Simulation summary

Within r2SCAN+U, Na9Cu7O8 (Amm2) (temperature: 300) is found to have a phonon thermal conductivity in the c direction at 300 K from the BTE with r2SCAN+U force constants of 2.20 W/(m K).

Within PBEsol, Mg3GaN (Pm-3m) is found to have a minimum eigenvalue of the electron-phonon resistivity tensor ρe-ph at 300 K of 14.68 μΩ·cm, a maximum-to-minimum directional resistivity ratio of 1.00, a Ziman resistivity ρe-ph at T = 77 K of 1.85 μΩ·cm, a temperature coefficient of the phonon-limited resistivity at 300 K of 0.393 % per K, a Drude relaxation time at 300 K of 14.2 fs and a Drude plasma frequency ωp from PBEsol of 4.84 eV.

NbGe₂ (Pnma, no. 62) was studied in r2SCAN, where its r2SCAN Fermi-surface spread of the superconducting gap Δk, including any spin-orbit correction equals 50 %, its defect-free London length λL calculated with r2SCAN, including the spin-orbit correction if any equals 80 nm, its clean-limit coherence length (r2SCAN, with any SOC correction) equals 84 nm, its r2SCAN λ⟨ω²⟩ with spin-orbit correction where applied equals 235 meV² and its logarithmic average phonon frequency ω_log in r2SCAN, including any spin-orbit correction equals 17.0 meV.

The (103) facet of MnLi₂F₄ (P4₁22, no. 91) was studied in r2SCAN+U, where its surface energy σ equals 0.62 J/m².

Within r2SCAN, ZrTe (P6̄m2, no. 187) is found to have a crystallographic density Dx of 7.46 g cm⁻³, a decomposition energy ΔEd (compound minus competing phases) of -24 meV/atom and a N(EF) of 0.13 per eV per atom.

Mo₂VNaSe₆ (P6₃/mcm, no. 193) was studied in HSE06, where its theoretical Eg equals 1.41 eV.

The (110) surface of Ti4Nb3Al (Im-3m) was studied in r2SCAN, where its surface energy σ equals 2.04 J/m².

Within r2SCAN+U, W₃AlO₈ (P1̄, no. 2) is found to have a theoretical Eg of 1.20 eV.

Ta₂O₉Se₂ (C2/m, no. 12) was studied in r2SCAN+D4, where its magnetization M equals 0.00 μB/atom.

Within r2SCAN, Ti₄GeN₂ (Cmcm, no. 63) is found to have an atomic volume of 12.3 Å³/atom.

zinc-blende BeSe (temperature: 300) was studied in r2SCAN, where its highest principal lattice thermal conductivity (LTC) at 300 K from an r2SCAN phonon BTE calculation equals 99.98 W/(m K), its isotopically pure average lattice thermal conductivity at 300 K (r2SCAN, BTE) equals 239.25 W/(m K), its 4-phonon to total scattering rate ratio for heat-carrying modes (phonon BTE, r2SCAN, 300 K) equals 7.8 %, its κ-weighted median phonon MFP (r2SCAN, BTE, 300 K) equals 123.8 nm, its BTE-calculated LTC along the a axis at 300 K using r2SCAN equals 99.98 W/(m K) and its b-axis lattice thermal conductivity at 300 K from the Boltzmann transport equation with r2SCAN equals 99.98 W/(m K).

Within r2SCAN+rVV10, AlGeAs (Imm2) is found to have a compression modulus of 74 GPa.

Within r2SCAN, the (011) surface of CsTlP2S6 (Imm2) is found to have a surface energy σ of 0.10 J/m².

Within r2SCAN, MgYSi₂O₅N (C2, no. 5) is found to have an atomic volume of 10.9 Å³/atom.

Cs2AgNbSe4 (Fddd) was studied in r2SCAN+rVV10, where its modulus of rigidity equals 7 GPa and its modulus of elasticity equals 18 GPa.

Within linear response in r2SCAN, Tc₂Mo₃Si₃ (Ibam, no. 72) (spin-orbit: if heavy) is found to have a λ of 1.00.

β-GeSe2 (P21/c) was studied in the Bethe-Salpeter equation (on r2SCAN's bands), where its Bethe-Salpeter binding energy Eb of the first singlet exciton equals 0.230 eV, its exciton singlet–triplet splitting equals 126.9 meV and its energy of the first non-dark singlet exciton relative to the lowest singlet equals 28 meV.

β-CrPO₄ (Cmcm, no. 63) (temperature: 300, grain: 20) was studied in r2SCAN+U, where its four-phonon contribution to the total scattering rate of heat-carrying phonons at 300 K (BTE, r2SCAN+U) equals 2.8 % and its MFP above which phonons contribute half of κL at 300 K from the Boltzmann transport equation with r²SCAN+U equals 75.0 nm.

Within r2SCAN, InCdSbTe (R3m, no. 160) is found to have a crystallographic density Dx of 5.61 g cm⁻³ and a decomposition energy ΔEd (compound minus competing phases) of 18 meV/atom.

trirutile Fe₂LiF₆ (P4₂nm, no. 102) was studied in r2SCAN+U, where its modulus of rigidity equals 35 GPa and its modulus of elasticity equals 91 GPa.

Within r2SCAN, AlGaLaN₃ (Cc, no. 9) is found to have an ion-clamped dielectric constant of 5.95, a lowest zone-centre optical mode frequency of 96 1/cm, a maximum zone-center phonon frequency with LO-TO splitting of 788 1/cm and a mean polar phonon frequency of 187 1/cm.

keutschite (Cu₂AgAsS₄) was studied in HSE06, where its theoretical Eg equals 1.46 eV.

Within HSE06, Hf₂Ba₂Ge₃O₁₂ (P2₁, no. 4) is found to have a theoretical min. direct gap of 5.87 eV and a theoretical energy gap including spin-orbit interaction of 5.87 eV.

Within r2SCAN, Sn₂Ba₆NBr (I4/m, no. 87) is found to have a magnetization M of 0.00 μB/atom.

Bi₄ThAc₃ (C2/m, no. 12) was studied in r2SCAN, where its atomic volume equals 39.0 Å³/atom.

Within linear response in r2SCAN, TiNbC2 (R-3m) (spin-orbit: if heavy) is found to have a λ of 0.57.

Within phonons alone in PBEsol, at 300 K, MoN (P6̄m2, no. 187) is found to have an electron mean free path λ (300 K) of 4.6 nm.

Within Boltzmann equation in PET-MAD, on a structure that the potential relaxed and DFT didn't, HfLi₂P₂ (P3̄m1, no. 164) (temperature: 300, grain: 50) (remark: without scattering by electrons) is found to have an average phonon thermal conductivity at 300 K from Boltzmann transport with an ML potential of 7.88 W/(m K), a BTE-calculated κ_latt in the direction of easiest heat flow at 300 K (ML interatomic potential) of 9.07 W/(m K), a phonon thermal conductivity κph in the direction where it is lowest, from the Boltzmann equation with an ML potential at 300 K of 5.49 W/(m K), a ratio of largest to smallest principal lattice thermal conductivity at 300 K from the phonon Boltzmann equation with a machine-learnt potential of 1.65, an orientation-averaged phonon thermal conductivity at 300 K excluding phonon-isotope scattering (BTE with MLIP force constants) of 8.01 W/(m K) and a κL along a at 300 K (MLIP, BTE) of 9.07 W/(m K).

Within r2SCAN+U, V₂NiO₅ (Cmcm, no. 63) is found to have a formation energy per atom of -2.11 eV/atom.

Cs₂GeSi (I4̄c2, no. 120) was studied in r2SCAN, where its modulus of rigidity equals 8 GPa and its modulus of elasticity equals 21 GPa.

The (010) facet of TiFeBiSrO₆ (Pc, no. 7) was studied in r2SCAN, where its surface energy σ equals 1.30 J/m².

Within r2SCAN, CuNaB₃Se (I4/mmm, no. 139) is found to have a formation energy per atom of -0.29 eV/atom.